WAl (space group Cmmm)
functional: WC
density of states within about 0.2 eV of the Fermi level: 0.454 states/eV per atom

ordered SnS0.5Te0.5, 2D form, isotropic in-plane strain of +4%
functional: LAK
electron affinity: 3.39 eV

zinc oxide (space group #136), -0.75% axial strain in the [100] direction
functional: DFT (PBEsol)
lattice constant c: 3.256 Å
density: 5.456 g/cm³
mean distance to the nearest neighbour: 1.941 Å
shortest distance from Zn to its first shell of neighbours: 1.941 Å
longest distance from Zn to its first shell of neighbours: 2.013 Å
mean transverse strain: 0.282 %
observed: unstrained ZnO (hexagonal, P63mc): density 5.66 g/cm³

InTaS2Se2 (space group Pm), -0.5% biaxial strain in the (100) plane
functional: DFT-LDA
volume: 22.2 Å³/atom

ordered VSe0.75Te1.25 (space group #156)
functional: DFT-LDA
net magnetic moment: 0.17 μB/atom

Mo2WTa2C5 (space group #156), (0001) biaxial strain, ε = +1%
functional: DFT (PBEsol)
volume: 10.8 Å³/atom

WHfSi2 (space group #123)
functional: PW91
density of states within about 0.2 eV of the Fermi level: 0.616 states/eV per atom
mean Fermi velocity: 3.880 10⁵ m/s

Al2Nb3Ti3C4 (space group #156)
functional: DFT-LDA
density of states within about 0.4 eV of the Fermi level: 0.324 states/eV per atom

ZnSiO3 (space group C2/m), +2% uniaxial strain along [010]
functional: DFT-LDA
remark: doubtful
hole mass (harmonic mean over directions): 1.826 m_e

Hf2SrBaO6 (space group #123)
functional: DFT (PBEsol)
lattice constant a: 4.121 Å
lattice constant c: 8.241 Å
density: 8.044 g/cm³
mean distance to the nearest neighbour: 2.223 Å

Sc2TeSe (space group P3m1), -2.25% uniaxial strain along [1-100]
functional: PBE+D3(BJ)
mean transverse strain: 0.594 %

AlGaAu (space group #216), with the lattice vectors of CuGaAl
functional: DFT (PBEsol)
bulk modulus: 227 GPa